First-principles data

compound  system  functional  remark  principal ²⁷Al hyperfine value (smallest in size) [MHz]  principal ²⁷Al hyperfine value (middle in size) [MHz]  principal ²⁷Al hyperfine value (largest in size) [MHz]
Al1 N1  Li_Al defect, charge +1, spin 3/2, about C3v symmetry, nucleus: Al with 4 N at 1.87 to 1.90 Å, 1.9 Å from the atom with the most spin, mean of 6 alike  HSE06 hybrid DFT  the isotropic part lacks core polarization  -8.11  -9.20  -9.36